Calculated properties

## gas-phase dissociative ionization e⁻ + SiCl2(OEt) → SiCl2⁺ + OEt + 2 e⁻
CCSD(T)//ωB97X-D3(BJ) results
remark: not checked against measurements; a structure keeps a stray imaginary mode
0 K thermochemical threshold energy: 12.69 eV